Computed values

MnScInS3 [Cmcm, No. 63] by HSE06 -> high-frequency dielectric constant ε<sub>∞</sub> 7.96, n 2.82, optical anisotropy Δn 0.037, R (below E<sub>g</sub>) 0.227, electronic polarizability 22.1 Å³ per formula unit
FeAs4 [C2221] by r²SCAN -> high-frequency dielectric constant ε<sub>∞</sub> 23.2, phonon contribution to the static permittivity 7.72, n 4.82, optical anisotropy Δn 0.168, R (below E<sub>g</sub>) 0.430, electronic polarizability 18.4 Å³ per formula unit